an isolated pair of neutral Sc and Nb atoms (lowest electronic state found, head-on collision, by centre-of-mass energy) was studied in scalar-relativistic Hartree-Fock (remark: not checked against measurements), where its classical turning point at 3 eV equals 1.973 Å, its classical turning point at 10 eV equals 1.606 Å, its classical turning point at 30 eV equals 1.337 Å, its classical turning point at 100 eV equals 1.051 Å, its classical turning point at 300 eV equals 0.811 Å and its classical turning point at 1000 eV equals 0.574 Å.